First-principles data

Task: estimate the r2SCAN meta-GGA result for SnW2O8 (P2/c, monoclinic).
Answer: rigidity modulus 59.7 GPa, Young's modulus of elasticity 153 GPa, Poisson's ratio 0.28, density ρ 7.54 g/cm3, K 117 GPa and elastic anisotropy index Aᵁ 0.10

Task: estimate the r2SCAN meta-GGA result for Y2RuF2 (I4/mmm, tetragonal).
Answer: ⟨V_Bader⟩(Y) 14.0 Å3, ⟨V_Bader⟩(Ru) 30.5 Å3 and ⟨V_Bader⟩(F) 11.4 Å3

Q: What does r2SCAN meta-GGA give for C16H24N6O10 (P-1, triclinic)?
A: The Eg (r2SCAN, no SOC) is 1.37 eV.

Task: estimate the r2SCAN+rVV10 result for Sc2CF2 (R-3m, rhombohedral).
Answer: ratio of bulk to shear moduli (K/G) 1.56, vl 5.75 km s⁻¹, transverse elastic wave velocity vt 3.38 km s⁻¹, mean acoustic wave velocity 3.74 km s⁻¹, Debye characteristic temperature 474 K and κ_min 1.3 W/m-K